Computed values

HfTaFe6 (#187); DFT-r2SCAN; shear modulus μ: 97 GPa; Young's modulus of elasticity: 246 GPa
VWSn2 (Pmma); DFT-r2SCAN (remark: the magnetic order is undecided); net magnetization: 0.00 μ_B/atom
Bi2WTe5 (P-1); r²SCAN+rVV10; mean atomic volume: 31.9 A^3/atom
NaRuO3 (#167); DFT-HSE06; calculated minimum direct energy gap: 1.80 eV
LiInSe2 (R-3m); r²SCAN+rVV10; shear modulus μ: 32 GPa; Young's modulus of elasticity: 79 GPa
Ni3NbO6 (#164); r²SCAN+U (remark: the magnetic order is undecided); net magnetization: 0.00 μ_B/atom
LiFe4GaO8 (#216); r²SCAN+U; density ρ: 4.83 g/cm3; energy relative to competing phases: 62 meV per atom
MoMn4Fe3 (#166); DFT-r2SCAN; stabilisation energy of spiral magnetic order with respect to the lowest-energy collinear order: 10.0 meV per magnetic atom; turn angle per unit length of the magnetic spiral: 369 ° per nm; spin-spiral period: 10 angstrom; canting angle from collinear alignment of the spin spiral's closest spins that rotate relative to each other: 71 degrees
MgAl2GeN4 (Pmn21); DFT-r2SCAN; net magnetization: 0.00 μ_B/atom
AlHfBO5 (P-1); the learned potential PET-MAD, at its own relaxed structure and not DFT's; equilibrium volume predicted by a machine-learned interatomic potential: 9.81 A^3/atom; MLFF-predicted E_form after MLFF relaxation: -3.169 eV/atom; MLIP energy above competing phases (MLIP-relaxed structures): 116 meV per atom
CuWNO6 (P21/c); r²SCAN+rVV10; density ρ: 5.85 g/cm3; energy relative to competing phases: 51 meV per atom; cohesive energy: 5.09 eV/atom
Sc2Be5C4 (#194); DFT-r2SCAN; net magnetization: 0.00 μ_B/atom
NiZn2Al (#63); DFT-r2SCAN; mean atomic volume: 13.1 A^3/atom
Cr2ZnGe (#12); DFT-r2SCAN; maximum local moment m_max: 3.59 Bohr magnetons; saturation magnetisation μ_0M_s: 0.00 T; Fermi-level spin polarization magnitude: 0.00 %
SrZn2MoN4 (#121); DFT-r2SCAN; mean atomic volume: 13.4 A^3/atom
HfVZn2 (P3m1); DFT-r2SCAN; density ρ: 9.31 g/cm3; energy relative to competing phases: 47 meV per atom; cohesive energy: 3.66 eV/atom; N(EF): 0.47 per eV per atom
Au2AgGa (#26); DFT-r2SCAN; E_f: -0.13 eV/atom
PtSiSb2 (#14); DFT-r2SCAN; net magnetization: 0.00 μ_B/atom
MnAl2Si (#136); DFT-r2SCAN; mean atomic volume: 15.1 A^3/atom
SeIBr (#33); r²SCAN+D4; bulk elastic modulus: 11 GPa
FeCoGa (P-3m1); DFT-r2SCAN; bulk elastic modulus: 156 GPa
MgAu4Al3 (#146); DFT-r2SCAN; mean atomic volume: 16.7 A^3/atom
YIrS3 (#62); DFT-r2SCAN; bulk elastic modulus: 112 GPa
Li5GaS4 (#152), (10-11)-oriented surface; DFT-r2SCAN; surface energy σ: 0.35 J m-2